Computed values

silicon, interstitial Mg (Mg(i)), minimum-energy configuration at every charge state / DD-r2SCAN / relaxation volume ΔV_rel of the +1 charge state, Fermi energy at the valence band edge: 12.2 Å^3 / ΔV_rel (q = +1, E_F = E_C): 9.4 Å^3 / dE_f/dε_∥ ((001) biaxial strain, tension positive, charge state +1, E_F = E_VBM): -95 meV/% / dE^f/dε under [110] uniaxial tension, charge state +1, E_F = E_V: -44 meV/%
F⁺ fragment ion production via e⁻ + Nb(SiH3)F4 → Nb(SiH3)F3 + F⁺ + 2e⁻ in the gas phase / ωB97M-V//ωB97X-D3(BJ) (remark: not checked against measurements) / thermochemical reaction threshold ΔE(0 K): 22.61 eV
gas-phase reaction SiH3Cl → SiH2Cl + H / a collision-limit estimate on CCSD(T)//PBE0-D3(BJ) (remark: not checked against measurements) / maximum possible log10 k∞ at 200 °C, k∞ in s⁻¹: -25.2 / maximum possible log10 k∞ at 300 °C, k∞ in s⁻¹: -17.8 / maximum possible log10 k∞ at 400 °C, k∞ in s⁻¹: -12.6
interstitial F atom at the Ru(0001)/CoSi2(111) coincidence interface with Si termination on the CoSi2 side, 1 solute per 0.86 nm², 7:13 surface unit cell match, twist angle 5.2°, Ru strain 2% and 2% / DFT (r2SCAN) (remark: this method missed its lab check; an idealized interface, with no sites tried inside the Ru; the conductor would break within itself first) / free-surface minus interface segregation energy per solute atom (Rice-Wang, negative = embrittling), with the solute on the CoSi2 fracture surface: -3.20 eV / change in interfacial work of separation ΔW_sep per area, solute on the CoSi2 side after fracture: -0.60 J/m²
2-atom antimony nucleus on the clean α-Al2O3(0001) surface, prior to any reaction with the substrate / DFT-PBEsol (remark: the same calculation in r2SCAN+rVV10 missed its lab check; the heaped form may be barely stable, or a saddle; the flat form isn't level) / energy of the heaped or upright form less the flat-lying form: 0.85 eV
slab model of the monoclinic Hf0.5Zr0.5O2 (011) surface (P21/c, free-standing, 8 cation layers), alternating Hf/Zr layers, coverage of 3 H2O per 38 Å² surface cell on each side / r2SCAN on r2SCAN+rVV10 geometries (remark: the same calculation in r2SCAN+rVV10 missed its lab check) / E_surf (mean of both faces, relative to the crystal and free H2O at 0 K): -0.23 J/m² / [E(slab + n H2O) − E(bare slab) − n E(H2O)]/n: -1.487 eV
dissociation of adsorbed RuO4 into adsorbed RuO3 and O on O-precovered Ru(0001) (5.9 O atoms per nm²), simulation cell of 1.02 nm² in the surface plane / RPBE//rev-vdW-DF2 (remark: no saddle was found on the path; the clean surface's value is doubtful; the top lies below the separated reactants or products) / change in energy of the proposed path's highest point on going from the clean to the covered surface, both measured from the gas: 1.15 eV
amorphous In-Zn oxide (In:Zn = 1:3), O atom (of a hydroxyl; neighbours Zn at 2.04 Å (which has 5 O), Zn at 2.10 Å (4 O), In at 2.32 Å (6 O); H at 0.970 Å; 0.97 Å from the defect) at interstitial H (charge +1; as a hydroxyl; nearest metals Zn at 2.4 Å, Zn at 2.4 Å, Zn at 2.4 Å, In at 2.5 Å and In at 2.7 Å) / r2SCAN ΔSCF (remark: a learned potential made the glass; without the cell's charged background, about 0.2 eV higher per unit of positive charge) / O 1s BE shift vs. mean O BE of the defect-free film: 1.49 eV
reaction 1/2 Mo(s) + H2O(g) → 1/2 MoO2(s) + H2(g) / RPBE//rev-vdW-DF2 (remark: not checked against measurements) / electronic energy of reaction: -0.23 eV / free energy change of the reaction at 200 °C, 1 bar of each gas: -0.19 eV / free energy change of the reaction at 300 °C, 1 bar of each gas: -0.15 eV / free energy change of the reaction at 400 °C, 1 bar of each gas: -0.11 eV
gas-phase dissociative electron attachment e⁻ + AlCl(OiPr) → Al(OiPr) + Cl⁻ / B2GP-PLYP-D3(BJ)//ωB97X-D3(BJ) (remark: not checked against measurements) / thermochemical reaction threshold ΔE(0 K): -0.54 eV
antipolar Pbca phase of Hf0.5Zr0.5O2 with Sm substituted on 18.8% of the cation sites and 4.69% of the O sites vacant for charge compensation, zero external stress, random alloy modelled by one Hf13Zr13Sm6O61 SQS / DFT (r2SCAN) (remark: not checked against measurements; the polar phase is strongly distorted; a more distorted form of the stress-free polar phase is lower; the antipolar phase is strongly distorted) / energy difference from the polar Pca2_1 phase, E − E(Pca2_1): -17.5 meV per formula unit
reaction Ti(CH3)2Cp2(g) + 3 Al(CH3)3(g) → Al3Ti(s) + 21/5 CpH(g) + 89/10 H2(g) / ωB97M-V with measured sublimation enthalpies and rev-vdW-DF2's formation energy of the solid (remark: this method missed its lab check) / enthalpy of reaction at 298 K: 5.69 eV
the aqueous cleavage of the Si-N bond of Si(NH2)-NH at a corner of the cage Si4(NH)6, whose other corners bear H (a cluster model of silicon nitride) by acid hydrolysis with H3O⁺, 3 further explicit waters, etchant at 1 mol/L, associative path / r2SCAN-D4/SMD//B3LYP-D4 (remark: this method missed its lab check) / ΔG of the reactant complex vs. separated reactants (25 °C): -20.4 kJ mol⁻¹ / ΔG‡(TS1) vs. separated reactants (Si–O formation, 25 °C): -3.8 kJ mol⁻¹ / free energy of the adduct intermediate relative to the isolated reactants at 25 °C: -19.9 kJ mol⁻¹ / Gibbs free energy change ΔG on going from the separated reactants to the second TS (Si–N scission) at 25 °C: -16.1 kJ mol⁻¹ / relative Gibbs energy of the post-reaction complex (25 °C, separated reactants as zero): -155.5 kJ mol⁻¹
a single Ir adatom on bare RuAl(110) / r2SCAN+rVV10 (remark: this method missed its lab check on barriers; the program warned about an electronic state; the slab's magnetism may be an artefact) / lowest-barrier direction's hop activation energy: 0.665 eV
gas-phase dissociative ionization e⁻ + In(O)Me → InO + CH3⁺ + 2 e⁻ / CCSD(T)//ωB97X-D3(BJ) (remark: not checked against measurements) / thermochemical reaction threshold ΔE(0 K): 12.17 eV
In2O3 with an amorphous structure, O atom (neighbours In at 2.16 Å (which has 5 O), In at 2.20 Å (5 O), In at 2.22 Å (5 O), In at 2.28 Å (6 O); 2.6 Å from the defect) at an O vacancy (charge +2; the missing O was bonded to 3 In; nearest metals In at 2.2 Å, In at 2.6 Å, In at 2.7 Å, In at 3.4 Å and In at 3.7 Å) / DFT (r2SCAN) (remark: such values missed their lab check; a learned potential made the glass; includes a lasting rearrangement of the glass; the sign means little, as η is near 1) / ¹⁷O quadrupolar coupling constant C_Q: 2.52 MHz / EFG asymmetry parameter η: 0.94
the gas-phase reaction Ru(EtCp)Me(CO)2 + NH3 → RuMe(NH2)(CO)2 + EtCpH / ωB97M-V//PBE0-D3(BJ) (remark: not checked against measurements; the saddle lies below the separated products; the barrier from the reactants' complex may be much higher) / one-step enthalpic barrier at 298 K, measured from the isolated reactants: 171.8 kJ mol⁻¹ / ΔG^‡ at 298 K, 1 bar for one step, referenced to isolated reactants: 218 kJ mol⁻¹ / ΔG^‡ at 500 K, 1 bar for one step, referenced to isolated reactants: 250 kJ mol⁻¹ / ΔG^‡ at 700 K, 1 bar for one step, referenced to isolated reactants: 283 kJ mol⁻¹
Me-amd adsorbed on Al/Ni-terminated NiAl(110) precovered with 4.9 CN per nm², 1.64 nm² cell, Me-amd: N,N'-dimethylacetamidinate / rev-vdW-DF2 / net Bader charge of the adsorbate: -0.79 e / adsorption-induced work function change: -0.80 eV / highest adsorbate normal-mode frequency (harmonic approximation): 3086 cm⁻¹
tungsten(VI) oxide [P2_1/c], interstitial Al (Al(i)), best-case growth conditions for incorporation, μ_Al = -4.81 eV with the elemental standard state as zero / r2SCAN with HSE06 band edges + a hydrogenic model with r2SCAN's band mass (remark: a lower state may be missing; not checked against measurements) / defect formation energy at the valence band maximum (q = +2): -3.71 eV / defect formation energy at the valence band maximum (q = +1): -0.65 eV / defect formation energy at the valence band maximum (q = 0): 2.44 eV
polar orthorhombic (Pca21) HfO2 with Mg on 3.12% of the cation sites and compensating vacancies on 1.56% of the O sites, (111) film at +2% biaxial strain, one quasi-random Hf31MgO63 cell, uniform polarization reversal with the polar and spacer layers swapping roles / DFT (LDA) (remark: the same calculation in r2SCAN+rVV10 missed its lab check; another path to the same state is lower; real films switch at far lower fields) / homogeneous-switching coercive field from the path's steepest slope, forward: 17.6 MV/cm / E_c,int from the path's maximum slope, backward direction: 15.5 MV/cm
the Σ3 (110)/(114)[1-10] asymmetric tilt grain boundary in bcc W / RPBE (remark: the same calculation in r2SCAN missed its lab check) / σ_GB (grain boundary energy): 1.896 J/m²
organosilicate glass (SiCOH) with one methyl group to each Si (modelled as Si22C22O33H66), reaction Si-CH3 + HF → Si-F + CH4 of one molecule with one Si-CH3 bond, mean over 3 typical bonds / rev-vdW-DF2 on r2SCAN+rVV10 geometries (remark: barely checked against measurements; the glass is a bond-switching model; probably about 0.2 eV too low, to judge by coupled cluster on molecules) / energy of the activated complex relative to the free gas and the bare glass: 1.46 eV / reaction barrier measured from the molecule's most stable state beside the bond: 1.92 eV
InGaZnO4 with an amorphous structure, O atom (neighbours Ga at 1.90 Å (which has 4 O), In at 2.12 Å (5 O), In at 2.30 Å (5 O), In at 2.59 Å (6 O); 3.93 Å from the defect) at an O vacancy (charge +2; the missing O was bonded to 1 In, 1 Ga and 1 Zn; nearest metals In at 2.2 Å, Ga at 2.4 Å, Zn at 2.7 Å, Zn at 2.8 Å and In at 3.2 Å) / r2SCAN with a full core hole (remark: such values missed their lab check; a learned potential made the glass) / ΔE_onset (O K-edge XAS, relative to the same atom without the defect): 0.25 eV / O K-edge XAS centroid shift vs. the same atom in the defect-free structure: -0.56 eV
decomposition of adsorbed OH to H and O adatoms over aluminum-terminated gamma-TiAl(110) / rev-vdW-DF2 / O-H bond length in the transition state (breaking bond): 1.31 Å / magnitude of the TS imaginary frequency with the slab atoms held fixed: 1380 cm⁻¹ / net QTAIM charge on the adsorbate in the transition state: -1.54 e / ZPE(TS) − ZPE(reactant state): -0.18 eV